Simulation summary

## (100)-oriented La3Ga surface (Pm-3m), top layer a half layer of La, then LaGa
r²SCAN results
surface energy: 0.93 J/m2

## (010)-oriented BaNb8O14 surface (Pbam), top layer O, then a half layer of O and 2 Nb
r²SCAN results
surface energy: 1.50 J/m2

## (110)-oriented Ag3TaTe4 surface (P-43m), top layer a half layer of Ag2Te2, then AgTaTe2
r2SCAN+rVV10 results
surface energy: 0.51 J/m2

## (001)-oriented Bi2Cu3O8 surface (P21/c), top layer a half layer of Cu2O4, then BiO2
r²SCAN results
surface energy: 0.73 J/m2

## (10-10)-oriented B8 AlAs surface, top layer As, then 2 Al
r²SCAN results
surface energy: 0.80 J/m2

## (011)-oriented Yb3Pd2Ga9 surface (Immm), top layer a half layer of Ga, then Ga and Pd
r²SCAN results
surface energy: 1.17 J/m2

## (10-10)-oriented Ru surface (P63/mmc), top layer Ru, then 2 Ru
r²SCAN results
surface energy: 2.76 J/m2

## (010)-oriented FeNbO4 surface (C2/m), top layer FeNbO4, then FeNbO4
r2SCAN+U results
surface energy: 0.92 J/m2

## (010)-oriented Li4Si2H surface (Cmmm), top layer a half layer of Li2H, then Li
r²SCAN results
surface energy: 0.57 J/m2

## (110)-oriented Ba8PdO2 surface (C2/m), top layer Ba, then Ba and O
r2SCAN+rVV10 results
surface energy: 0.32 J/m2

## Ta5NbC6 (C2/m), (131) surface, ending in Ta5NbC6 over Ta5NbC6
r²SCAN results
surface energy: 1.69 J/m2

## (11-24)-oriented NaBeAs surface (P63/mmc), top layer NaBeAs, then NaBeAs
r²SCAN results
surface energy: 0.76 J/m2